DFT results

| Crystal | Space group | Case | Theory | E_surf [J/m^2] |
|---|---|---|---|---|
| (100)-oriented tetragonal Bi2OS2 surface | P4/nmm, No. 129 | Bi2OS2-terminated, with Bi2OS2 beneath | r2SCAN+rVV10 | 0.68 |
| (001)-oriented tetragonal intermetallic YbIrIn5 surface | P4/mmm, No. 123 | terminated by a half-occupied layer of Ir, with 2 In beneath | r2SCAN meta-GGA | 1.11 |
| Hg4SeS3 | Pmn21 | (010) surface, ending in Hg2SeS over Hg2S2 | r2SCAN+rVV10 | 0.31 |
| orthorhombic ScPtGe (scandium platinum germanide) | Pnma, No. 62 | (001) surface plane, Sc-terminated, with PtGe beneath | r2SCAN meta-GGA | 1.81 |
| monoclinic Y2BiGaS6 (yttrium bismuth gallium sulfide) | P2_1/m, No. 11 | (20-1) surface plane, S-terminated, with Bi beneath | r2SCAN+rVV10 | 0.36 |
| (100)-oriented orthorhombic CoGeTe surface | Pbca, No. 61 | Ge-terminated, with Te beneath | r2SCAN meta-GGA | 1.11 |
| monoclinic RbCuCl3 (rubidium copper chloride) | C2/c, No. 15 | (100) surface plane, RbCl-terminated, with Cl beneath | r2SCAN meta-GGA | 0.14 |
| trigonal Co2GaGe2 (cobalt gallium germanide) | P-3m1, No. 164 | (01-11) surface plane, Ge-terminated, with Co beneath | r2SCAN meta-GGA | 1.25 |
| Al2S3 | R-3c | (01-12) surface, ending in S over Al | r2SCAN meta-GGA | 0.58 |
| (010)-oriented monoclinic CuMn(PO4)2 surface | P2_1/m, No. 11 | O-terminated, with O, CuMnP2O4 and 2 O beneath | r2SCAN meta-GGA | 0.43 |
| CuZn(OH)3Cl | P21/m | (001) surface, ending in Cl over 3 H | r2SCAN+rVV10 | 0.31 |
| (0001)-oriented hexagonal intermetallic WRh3 surface | P6_3/mmc, No. 194 | WRh3-terminated, with WRh3 beneath | r2SCAN meta-GGA | 2.60 |